{"compound": "bixbyite indium sesquioxide", "system": "Ca_In, charge +1, spin 1, on the In site with 6 O at a mean 2.18 Å, about Ci symmetry, nucleus: In with 5 O at 2.08 to 2.21 Å, 2.55 Å from the atom with the most spin, mean of 2 alike", "method": "PBEsol on HSE06 geometries", "remark": "a lower, rearranged state exists; the isotropic part lacks core polarization", "A_iso(¹¹⁵In) [MHz]": -59.3, "anisotropic ¹¹⁵In hyperfine interaction constant b (A∥ = a + 2b) [MHz]": -0.79}
{"compound": "cubic indium(III) phosphide", "space_group": "F-43m", "system": "V_In–V_P complex, charge +1, spin 1/2, about Cs symmetry, nucleus: In with 4 P at 2.53 to 2.58 Å, 2.55 Å from the atom with the most spin, mean of 2 alike", "method": "HSE", "remark": "the isotropic part lacks core polarization", "A_iso(¹¹⁵In) [MHz]": -111, "anisotropic ¹¹⁵In hyperfine interaction constant b (A∥ = a + 2b) [MHz]": 4.16}
{"compound": "InGaZnO4", "space_group": "P2/m", "system": "interstitial O, Ga and Zn ordered in rows, charge -1, spin 1/2, about Cs symmetry, nucleus: In with 6 O at 2.12 to 2.24 Å, 5.96 Å from the atom with the most spin, mean of 2 alike", "method": "DD-PBE0 on HSE06 geometries", "remark": "this charge is never the stable one; the state is in doubt; the isotropic part lacks core polarization", "A_iso(¹¹⁵In) [MHz]": -9.28, "anisotropic ¹¹⁵In hyperfine interaction constant b (A∥ = a + 2b) [MHz]": 0.91}
{"compound": "silicon-I", "system": "B_Si–In_Si complex, charge -1, spin 1/2, about C3v symmetry, nucleus: In with 1 B at 2.46 Å and 3 Si at 2.56 Å, part of the defect, 2.46 Å from the atom with the most spin", "method": "PBEsol on HSE06 geometries", "remark": "the isotropic part lacks core polarization", "A_iso(¹¹⁵In) [MHz]": 27.2, "anisotropic ¹¹⁵In hyperfine interaction constant b (A∥ = a + 2b) [MHz]": 55.2}
{"compound": "monoclinic hafnium dioxide", "space_group": "P21/c", "system": "In_Hf–V_O complex, charge +2, spin 1/2, on the O site with 3 Hf at a mean 2.08 Å, about C1 symmetry, nucleus: In with 6 O at 2.09 to 2.22 Å, part of the defect, 2.2 Å from the atom with the most spin", "method": "PBEsol on HSE06 geometries", "remark": "the isotropic part lacks core polarization", "A_iso(¹¹⁵In) [MHz]": -99.9, "anisotropic ¹¹⁵In hyperfine interaction constant b (A∥ = a + 2b) [MHz]": 1.69}